DFT results

V3Mn5Si16 (space group C2/m) / r2SCAN (remark: the magnetic order is undecided) / magnetization M 0.08 μB per atom
NaHg2InS4 (space group I-4) / r2SCAN+rVV10 / magnetization M 0.00 μB per atom
Ba3Ta2VO9 (space group P-3m1) / r2SCAN / G-modulus 99 GPa / tensile modulus 244 GPa
Rh2Mo3O12 (space group R-3) / r2SCAN / magnetization M 0.00 μB per atom
LiBi3O8 (space group Immm), (101) surface / r2SCAN+rVV10 / workfunction 5.62 eV
CsRbPdGe2 (space group P42/mcm), (100) surface / r2SCAN+rVV10 / surface energy 0.18 J m-2
ScSn2 (space group P6222) / r2SCAN / density ρ 6.66 g/cm3 / ΔE vs. competing phases 74 meV per atom / atomization energy per atom 3.92 eV atom⁻¹ / electronic density of states at the Fermi level N(EF) 0.63 per eV per atom
ordered Sc1.5Al0.5N (space group P63/mmc) / r2SCAN, harmonic / lowest zone-center optical phonon frequency from r2SCAN (imaginary modes shown as negative) 67 cm⁻¹ / highest zone-centre mode frequency from r²SCAN, neglecting LO–TO splitting 566 cm⁻¹ / lowest wavenumber of the cell-doubling phonons calculated with r2SCAN (negative if imaginary) 42 cm⁻¹ / r2SCAN most negative phonon frequency (0 if no imaginary modes) 0 cm⁻¹ / maximum phonon energy ħω_max (r²SCAN) 580 cm⁻¹ / average phonon frequency (r2SCAN) 323 cm⁻¹
CaGaAlGe (space group P-3m1) / r2SCAN / B0 59 GPa
Al7Si4As7 (space group P3m1) / r2SCAN / G-modulus 48 GPa / tensile modulus 121 GPa
CoNi7Si8 (space group P-1) / r2SCAN / degree of elongation of the equilibrium particle shape 1.14 / flatness of the equilibrium crystal shape 1.05 / mean specific surface energy of the Wulff polyhedron 1.95 J m-2 / formation energy of a 5 nm nanoparticle -0.290 eV atom⁻¹ / sphericity of the equilibrium crystal shape 0.94
Mn2Fe3Ga3 (space group Pmmm) / r2SCAN / largest site-resolved magnetic moment 3.16 μB / saturation magnetization 1.52 T / magnitude of the spin polarisation of the Fermi-level density of states 19 % / energetic preference for ferromagnetism over the lowest-lying alternative ordering 34 meV per magnetic atom